{"compound": "scission of surface-bound CH3CH into surface-bound CH3 and CH on Ru(0001)", "method": "harmonic transition-state theory on RPBE//rev-vdW-DF2", "lg(k_fwd/s⁻¹) at 200 °C": 2.2, "lg(k_fwd/s⁻¹) at 300 °C": 4.1, "lg(k_fwd/s⁻¹) at 400 °C": 5.5, "log10 k_b (s⁻¹ per site, unit coverages) at 300 °C": 1.4}
{"compound": "H/Si(100)-(2×1) (1 ML, one H per dimer atom)", "system": "B atom (in B2H5; bonded to 4 H and B) of the adsorbed product of the step Si-H* + B2H6 → Si-B2H5* + H2, surface coverage 0.85 nm⁻²", "method": "r2SCAN ΔSCF on r2SCAN+rVV10 geometries", "remark": "not checked against measurements; the product may have lower forms; less sure, as electrons probably drifted into a level that the hole pulls down", "B 1s BE shift (reference: B attached to B and 4 H in B2H6 vapor) [eV]": -2.07, "ΔBE_final-state(B 1s) vs. B bonded to 4 H and B in B2H6(g) [eV]": -2.37}
{"compound": "gas-phase dissociative ionization e⁻ + SiEt(OMe)3 → Si(OMe)3⁺ + C2H5 + 2 e⁻", "method": "r2SCAN-D4//ωB97X-D3(BJ)", "remark": "not checked against measurements", "thermodynamic energy threshold E_thr at 0 K [eV]": 9.80}
{"compound": "low-density non-crystalline InGaZnO4 (mass density 4.75 g/cm³)", "system": "In atom (bonded to 6 O; 2.83 Å from the defect) at interstitial H (charge +1; as a hydroxyl; nearest metals Zn at 2.5 Å, In at 2.6 Å, Zn at 2.6 Å, In at 2.8 Å and In at 3.0 Å)", "method": "HSE06 on r2SCAN geometries", "remark": "such values missed their lab check, which had only other elements; a learned potential made the glass", "C_Q (e²qQ/h) of ¹¹⁵In [MHz]": 138}
{"compound": "reaction ScCp2* → Sc(cyclo[CCHCHCHCH])(Cp)* + H* on Al/Sc-terminated Al3Sc(111)", "method": "optB88-vdW//rev-vdW-DF2", "remark": "this method puts whole depositions too far uphill", "energy change of the surface reaction, each species adsorbed on its own [eV]": -0.43}
{"compound": "wurtzite GaN", "space_group": "P63mc", "system": "vacancy of N next to interstitial H, charge +1, spin 1/2, about Cs symmetry, nucleus: N with 4 Ga at 1.90 to 1.95 Å, 4.76 Å from the atom with the most spin", "method": "HSE06", "remark": "this charge is never the stable one", "¹⁴N principal hyperfine coupling constant (smallest in magnitude) [MHz]": 7.48, "¹⁴N A-tensor eigenvalue of intermediate magnitude [MHz]": 7.48, "A(¹⁴N) principal value (largest in magnitude) [MHz]": 11.4, "part of the ¹⁴N hyperfine constant a_iso due to core-electron spin polarization [MHz]": -1.18}
{"compound": "alpha-alumina", "system": "vacant Al site (Va_{Al}), net spin moment: 2 μB for charge +1, 3 μB for charge 0, metastable defect configuration for charge +1", "method": "r2SCAN", "remark": "may be a broken-symmetry spin state; the spin is unsure; such values missed their lab check", "Franck–Condon energy E_FC in final charge state +1, from the ground-state geometry of initial charge state 0 [eV]": 0.61, "Huang-Rhys parameter for charge state +1, from the relaxed geometry of charge state 0": 8.4, "effective mode energy in charge state +1, one-dimensional +1/0 configuration coordinate [meV]": 44, "Franck–Condon energy E_FC in final charge state 0, from the ground-state geometry of initial charge state +1 [eV]": 0.70, "Huang-Rhys parameter for charge state 0, from the relaxed geometry of charge state +1": 10, "effective mode energy in charge state 0, one-dimensional +1/0 configuration coordinate [meV]": 48}
{"compound": "monoclinic HfO2", "space_group": "P21/c", "system": "Al on Hf's site next to F on O's site, charge +1, spin 1/2, on the O site with 3 Hf at a mean 2.08 Å, about C1 symmetry, nucleus: Al with 5 O at 1.84 to 2.00 Å, part of the defect, 2.91 Å from the atom with the most spin", "method": "PBEsol on HSE06 geometries", "remark": "a lower, rearranged state exists", "²⁷Al C_Q [MHz]": 9.81, "net unpaired spin inside the atomic Voronoi polyhedron [electrons]": -0.002}
{"compound": "tetragonal Rh2YB2C", "space_group": "I4/mmm, No. 139", "system": "r2SCAN-optimized geometry", "method": "r2SCAN with spin–orbit coupling + Boltzmann transport with a constant mean free path", "remark": "the same calculation in r2SCAN missed its lab check", "ordinary Hall coefficient R_0 at 295 K in a weak field parallel to a (negative for electron-like carriers) [×10⁻¹⁰ m³/C]": 3.14, "ordinary part of the weak-field Hall coefficient at 295 K for H//c (R_H < 0 if electron-like) [×10⁻¹⁰ m³/C]": 3.40, "ordinary ⟨R_H⟩ (295 K, B → 0, orientation average) [×10⁻¹⁰ m³/C]": 3.23}
{"compound": "wurtzite-structure GaN containing 8.33 at.% calcium and 8.33 at.% titanium relative to total cations", "system": "stress-free, Ga40Ca4Ti4N48 SQS supercell, one configuration", "method": "HSE06", "remark": "not checked against measurements", "cell length a [Å]": 3.246, "lattice parameter c [Å]": 5.209}
{"compound": "wurtzite-structure AlN containing 8.33 at.% beryllium and 8.33 at.% zirconium relative to total cations", "system": "stress-free, Al40Be4Zr4N48 SQS supercell, one configuration", "method": "HSE06", "longitudinal wave velocity along the c axis at constant electric displacement [km/s]": 9.72}
{"compound": "bare Mo(110)", "system": "MoO2Cl2 adsorbed on a full inhibitor layer of pivalic acid (bound by tBuCOOH → C5H9O* + O* + ½ H2; 2.6 per nm²), less one molecule per cell,, 1.54 nm² cell, gas at 10 Pa", "method": "transition-state theory on optB88-vdW//r2SCAN+rVV10", "remark": "not checked against measurements; with estimated vibrations", "log10(θ) at adsorption-desorption equilibrium for the intact molecule, 400 °C, reactions ignored": 0.0}
{"compound": "CH3NH2 adsorbed on Hf/N-terminated HfN(100)", "method": "RPBE//rev-vdW-DF2", "remark": "the same calculation in rev-vdW-DF2 missed its lab check; the program warned about an electronic state", "E_ads (negative if bound) [eV]": -0.56, "ΔE_f (vs. CH4(g), NH3(g), H2(g)) [eV]": 0.60}
{"compound": "orthorhombic NiSi (nickel monosilicide)", "space_group": "Pnma, No. 62", "system": "MnP-type cell with c > a > b, compressive load parallel to [001], lateral and shear stresses relaxed", "method": "r2SCAN", "remark": "not well converged with the k-mesh, so an early peak may not be real", "compressive Cauchy stress at a compressive strain of 0.8% [GPa]": 1.30, "compressive Cauchy stress at a compressive strain of 2% [GPa]": 3.23, "compressive Cauchy stress at a compressive strain of 4% [GPa]": 5.83, "compressive Cauchy stress at a compressive strain of 6% [GPa]": 8.71, "compressive Cauchy stress at a compressive strain of 8% [GPa]": 9.94, "compressive Cauchy stress at a compressive strain of 9% [GPa]": 9.72}
{"compound": "wurtzite Al0.75Sc0.25N with Y on 8.33% of the cation sites", "system": "(0001) film at +2% biaxial strain, one quasi-random Al32Sc12Y4N48 cell", "method": "PBEsol", "remark": "not checked against measurements", "ε_⊥(0) relative to c at fixed strain": 10.57, "static dielectric constant parallel to c at constant strain, ε_∥^S": 16.17}
{"compound": "gas-phase reaction HiPr-amd → CH3CH(CH3)NHC(CH3)NH + CH3CHCH2", "system": "HiPr-amd: N,N'-diisopropylacetamidine", "method": "CCSD(T)//PBE0-D3(BJ)", "remark": "the same calculation in ωB97M-V missed its lab check on main-group barriers", "enthalpy of activation at 298 K for a single step [kJ mol⁻¹]": 272.2}
{"compound": "B-substituted Pbca Hf0.5Zr0.5O2 (antipolar orthorhombic), B/(all cations) = 12.5%, compensating O vacancy site fraction = 3.12%", "system": "stress-free, Hf14Zr14B4O62 SQS supercell, one configuration", "method": "r2SCAN", "remark": "not checked against measurements", "energy relative to the polar o-phase (Pca2_1) [meV per formula unit]": -6.9}
{"compound": "p-OSG (SiCOH) with 2 CH3 per 3 Si (cell composition Si27C18O45H54)", "system": "reaction Si-O + HF → Si-F + H-O of one molecule with one Si-O bond, site-averaged over 3 representative bonds", "method": "rev-vdW-DF2 on r2SCAN+rVV10 geometries", "remark": "barely checked against measurements; the glass is a bond-switching model; probably about 0.2 eV too low, to judge by coupled cluster on molecules", "ΔE‡ (relative to the separated gas molecule and glass) [eV]": 0.90, "transition-state energy above the molecule's lowest state beside the bond [eV]": 1.32}
{"compound": "H interstitial in amorphous In-Zn-O (In:Zn = 1:2)", "system": "+1 charge, hydroxyl H on an O linked to In at 2.10 Å and Zn at 2.11, 2.43 Å, next O at 2.46 Å from H", "method": "r2SCAN", "remark": "a learned potential made the glass; this method's wavenumbers just missed their lab check", "ν_O-H (harmonic) [cm^-1]": 3716, "O–H bond length [Å]": 0.968, "Bader atomic charge of H [e]": 0.57}
{"compound": "reactant complex of the gas-phase reaction Ru(cyclo[CHCHCHCHN])(EtCp) + Si(OH)(NH2)3 → Ru(OSi(NH2)3)(EtCp) + cyclo[CHCHCHCHNH]", "system": "singlet; second reactant: a molecular model of a silanol on nitride; surface modeled: silicon nitride", "method": "ωB97M-V//ωB97X-D3(BJ)", "remark": "not checked against measurements", "298 K enthalpy referenced to the isolated reactants [kJ mol⁻¹]": -43.9}
{"compound": "1,4-di-tert-butyl-1,4-diazabutadiene adsorbed on α-cristobalite SiO2(101) with 4.9 single silanols per nm²", "system": "molecular adsorbate, areal density 0.61 nm⁻²", "method": "r2SCAN+rVV10", "net Bader charge of the adsorbate [e]": 0.11, "vacuum level shift ΔE_vac due to adsorption [eV]": -0.36}
{"compound": "one Cu adatom on 6% biaxially tensile-strained free-standing monolayer 1H-MoS2 with two S vacancies, one on each face, as near as they can be", "method": "r2SCAN+rVV10", "remark": "this method missed its lab check", "binding energy at the global-minimum site with respect to the free atom, positive if bound [eV]": 3.93, "E_TS (through-sheet penetration, free atom = 0) [eV]": -3.97, "energy relative to bulk Cu at its deepest site [eV]": 0.20, "energy of the penetration transition state referenced to bulk Cu [eV]": 0.17, "ΔE at the most stable site, relative to an adatom on the defect-free sheet [eV]": -1.38, "transition-state energy for passing through the sheet, relative to an adatom on the pristine sheet [eV]": -1.41}
{"compound": "amorphous multicomponent oxide with In, Ga and Zn cations in a mole ratio of 3:1:1", "system": "O atom (neighbours Zn at 1.99 Å (which has 4 O), In at 2.07 Å (5 O), In at 2.09 Å (5 O)), pristine, quenched model 2, 1 eV broadening, energies calibrated against the measured ZnO peak", "method": "LAK with a full core hole on r2SCAN geometries", "remark": "not checked against measurements; a learned potential made the glass", "O K-edge absorption cross section at the 1st of 4 peaks [Mb]": 0.81, "O K-edge XANES peak height (absolute cross section, 2nd of 4 peaks) [Mb]": 0.72, "O K-edge XAS peak height (absolute cross section, 3rd of 4 peaks) [Mb]": 0.73, "cross section at the 4th of 4 maxima in the O K-edge XANES [Mb]": 0.60}
{"compound": "AlN(0001), with NH2 on three in four of the top Al atoms and NH3 on the rest", "system": "reaction N-H* + Mo(cht)(CO)3 → N-Mo(CO)3(cht·H)* (Mo(cht)(CO)3 = tricarbonyl(cycloheptatriene)molybdenum), 1.00 nm² cell, gas at 10 Pa", "method": "transition-state theory on optB88-vdW//r2SCAN+rVV10", "remark": "r2SCAN+rVV10 missed its lab check on sticking probabilities; the polar slab has an unscreened field; the product can fall back, so it assumes a further step that takes 1 s; with estimated vibrations", "log10(net TOF / s⁻¹) at 150 °C, without competing reactions": -26.5, "log10(net TOF / s⁻¹) at 250 °C, without competing reactions": -24.1, "log10(net TOF / s⁻¹) at 350 °C, without competing reactions": -22.5, "log10(net TOF / s⁻¹) at 450 °C, without competing reactions": -21.3}